Calculated properties

Q: What does r2SCAN+rVV10 give for a shorted capacitor of polar (Pca21) Hf0.5Zr0.5O2 (001) between Mo(110) electrodes (8 cation planes thick, ordered alloy, bcc Mo strained to fit the film, abrupt single-domain model, polarization counted from cubic fluorite, with Mo in place of all the outermost cations and 1 O added for each outermost cation at its top interface, polarized toward the top interface, at the interface that the polarization points away from) (remark: not checked against measurements)?
A: The number of contacts per unit area between film Zr and electrode Mo atoms is 13.9 per nm², the minimum Zr(film)–Mo(electrode) interatomic distance d_min is 2.96 Å and the interatomic distance averaged over Zr(film)···Mo(electrode) contacts is 3.43 Å.